1. CTe2 (P42/mnm): r²SCAN+D3(BJ) D_calc 4.061 g cm⁻³, mean nearest-neighbour (NN) spacing 1.905 Å, cell parameter a 6.879 Å, unit-cell parameter c 4.618 Å, d_avg (Te site to first-shell neighbours) 1.905 Å
2. Al2CoSr (Cmcm): r²SCAN D_calc 4.004 g cm⁻³, mean nearest-neighbour (NN) spacing 2.605 Å, cell parameter a 4.092 Å, b-axis length 11.40 Å, unit-cell parameter c 7.130 Å, average distance from the Co site to its 6 nearest neighbors 2.465 Å